DFT results

GGA-PBEsol predicts that hexagonal Y2ScAlO6 (P-6m2, #187) (at 6 GPa) has a calculated band gap of 3.14 eV.
GGA-PBEsol predicts that YInN2 (C2/m) (+2% uniaxial strain along [100], other dimensions held) has a ⟨dNN⟩ of 2.360 Å, a shortest Y–neighbor distance in the first coordination shell of 2.342 Å and a distance from yttrium to the furthest atom in its first coordination sphere of 2.465 Å.
GGA-PBEsol predicts that orthorhombic Hf2Zr3Ti3Si8 (Pmm2, #25) (at 3 GPa) has a calculated band gap of 0.00 eV.
r²SCAN gives a nanosheet of NbTe2 a work function of 5.17 eV.